LAK run on huntite-type gadolinium ferroborate finished: spin moment per Gd atom = 6.95 Bohr magnetons, spin moment per Fe atom = 4.02 Bohr magnetons
RPBE run on gadolinium ferrite perovskite finished: spin moment per Gd atom = 6.80 Bohr magnetons, spin moment per Fe atom = 3.61 Bohr magnetons